{"formula": "In₄Sn₃O₁₂", "sg": "P1", "xc": "r2SCAN meta-GGA", "average QTAIM charge of In [e]": 1.99, "average QTAIM charge of Sn [e]": 2.57, "average QTAIM charge of O [e]": -1.31}
{"formula": "LaPd6Si6", "sg": "Ibam", "xc": "r2SCAN meta-GGA", "average QTAIM charge of La [e]": 1.65, "average QTAIM charge of Pd [e]": -0.71, "average QTAIM charge of Si [e]": 0.43}
{"formula": "johannsenite (CaMnSi₂O₆)", "xc": "r2SCAN+U", "average QTAIM charge of Ca [e]": 1.64, "average QTAIM charge of Mn [e]": 1.58, "average QTAIM charge of Si [e]": 3.31, "average QTAIM charge of O [e]": -1.64}
{"formula": "KNa₄Ag₃F₁₂", "sg": "Im-3", "xc": "r2SCAN meta-GGA", "average QTAIM charge of K [e]": 0.91, "average QTAIM charge of Na [e]": 0.90, "average QTAIM charge of Ag [e]": 1.31, "average QTAIM charge of F [e]": -0.70}
{"formula": "Hf₃Pt₂Si₃", "sg": "Cmcm", "xc": "r2SCAN meta-GGA", "average QTAIM charge of Hf [e]": 1.54, "average QTAIM charge of Pt [e]": -1.79, "average QTAIM charge of Si [e]": -0.34}
{"formula": "TlMnGaSe₃", "sg": "P2₁/m", "xc": "r2SCAN+rVV10", "average QTAIM charge of Tl [e]": 0.55, "average QTAIM charge of Mn [e]": 1.13, "average QTAIM charge of Ga [e]": 1.04, "average QTAIM charge of Se [e]": -0.90}
{"formula": "La2Ag4Zn3Ga", "sg": "P-4m2", "xc": "r2SCAN meta-GGA", "average QTAIM charge of La [e]": 1.57, "average QTAIM charge of Ag [e]": -0.69, "average QTAIM charge of Zn [e]": -0.08, "average QTAIM charge of Ga [e]": -0.13}
{"formula": "Pd₃AuO₆", "sg": "Cmmm", "xc": "r2SCAN meta-GGA", "average QTAIM charge of Pd [e]": 1.28, "average QTAIM charge of Au [e]": 1.11, "average QTAIM charge of O [e]": -0.83}